[r2SCAN+rVV10] wurtzite GaN with 16.7% Zn and 16.7% Si on the cation sublattice, (0001) film, in-plane biaxial strain 0%, a single quasi-random Ga32Zn8Si8N48 configuration, best (lowest) unconstrained path found for reversing P in 48 f.u.: transition-state cell volume normalised by the number of cation sites = 22.42 Å³, (c/a)_TS = 1.659, theoretical energy gap (at the transition state) = 1.76 eV